Computed values

Q: What does DFT (r2SCAN) give for Tm5Si2Sb2 (space group Cmce) (remark: 4f levels left out)?
A: The calculated band gap including spin-orbit coupling is 0.00 eV.

Task: estimate the hybrid DFT (HSE06) result for lead(II) selenide (space group Pm-3m, no. 221).
Answer: calculated band gap including spin-orbit coupling 0.00 eV
When PbSe (Fm-3m) is measured, the band gap is 0.27 eV (approximate).

Q: What does hybrid DFT (HSE06) give for I4 Li1 Te1 (space group Cccm, no. 66)?
A: The calculated band gap including spin-orbit coupling is 0.00 eV.

Q: What does hybrid DFT (HSE06) give for Ag1 Br8 K4 Rb3 (space group C2/m, no. 12)?
A: The calculated band gap including spin-orbit coupling is 4.19 eV.

Q: What does DFT (r2SCAN) give for Al3 Au2 Cu1 Hf3 (space group P-62m, no. 189)?
A: The calculated band gap including spin-orbit coupling is 0.00 eV.

Q: What does DFT (r2SCAN) give for Ga2 Ir2 La1 (space group I4/mmm, no. 139)?
A: The calculated band gap including spin-orbit coupling is 0.00 eV.

Q: What does DFT (r2SCAN) give for Au2 Co1 La5 (space group Pbam, no. 55)?
A: The calculated band gap including spin-orbit coupling is 0.00 eV.

Q: What does r2SCAN+rVV10 give for α-RhBi₄?
A: The calculated band gap including spin-orbit coupling is 0.00 eV.
Experimentally, RhBi4 (hexagonal) has a band gap of 0 eV (a metal, no gap).

Q: What does hybrid DFT (HSE06) give for RbPdTe (space group C2/m)?
A: The calculated band gap including spin-orbit coupling is 0.00 eV.

Q: What does DFT (r2SCAN) give for Mg5 Sn6 (space group Immm, no. 71)?
A: The calculated band gap including spin-orbit coupling is 0.00 eV.

Task: estimate the DFT (r2SCAN) result for Cu6 Sb2 Sr1 (space group P4/mmm, no. 123).
Answer: calculated band gap including spin-orbit coupling 0.00 eV

Q: What does hybrid DFT (HSE06) give for Ca2 Pd5 Sn1 (space group I4mm, no. 107)?
A: The calculated band gap including spin-orbit coupling is 0.00 eV.